Crystal & Symmetry & System & Theory & Remark & Result & lab value \\
\hline
polar Pca2₁ phase of HfO$_{2}$ with 3.12 cat.% Ba and compensating vacancies on 1.56% of O sites & - & cell and ions relaxed to zero stress, single Hf$_{31}$BaO$_{63}$ SQS cell & r2SCAN+rVV10 & not checked against measurements & lattice constant a 5.253 Å; lattice constant b 5.019 Å; lattice constant c 5.071 Å & - \\
polar orthorhombic (Pca21) HfO2 with Y on 6.25% of the cation sites and compensating vacancies on 1.56% of the O sites, with the dopants filling adjacent cation planes in turn, normal to the polar phase's b axis & - & stress-free, Hf30Y2O63 cell & DFT-LDA & - & lattice constant a 5.196 Å; lattice constant b 4.992 Å; lattice constant c 5.022 Å & - \\
wurtzite GaN alloyed with Li and Nb at 12.5% and 12.5% of the cation sites, respectively & - & cell and ions relaxed to zero stress, single Ga$_{36}$Li$_{6}$Nb$_{6}$N$_{48}$ SQS cell & r2SCAN+rVV10 & not checked against measurements & lattice constant a 3.246 Å; lattice constant c 5.093 Å & - \\
wurtzite ZnO with Ti on 2.08% of the cation sites and compensating vacancies on 2.08% of the cation sites & - & stress-free, one quasi-random Zn46TiO48 cell & DFT (PBEsol) & not checked against measurements & lattice constant a 3.233 Å; lattice constant c 5.213 Å & - \\
GaN:Sc (layered hexagonal, planarity enforced, 41.7% of cation sites, adjacent (0001) planes filled sequentially) & - & variable-cell relaxation to zero stress, Ga$_{28}$Sc$_{20}$N$_{48}$ supercell & DFT (r2SCAN) & - & lattice constant a 3.535 Å; lattice constant c 4.424 Å & - \\
copper dialuminide & I4/mcm & - & DFT (r2SCAN) & - & lattice constant a 5.994 Å; lattice constant c 4.793 Å & a = 6.063, c = 4.872 Å (CuAl2 type (tI12)) \\
wurtzite ZnO alloyed with Sr at 16.7% of the cation sites & - & cell and ions relaxed to zero stress, single Zn$_{40}$Sr$_{8}$O$_{48}$ SQS cell & DFT-LDA & not checked against measurements & lattice constant a 3.302 Å; lattice constant c 5.241 Å & - \\
polar Pca2₁ phase of ZrO$_{2}$ with 12.5 cat.% Sc and compensating vacancies on 3.12% of O sites & - & cell and ions relaxed to zero stress, single Zr$_{28}$Sc$_{4}$O$_{62}$ SQS cell & DFT (PBEsol) & not checked against measurements; the polar phase is strongly distorted & lattice constant a 5.218 Å; lattice constant b 5.053 Å; lattice constant c 5.090 Å & - \\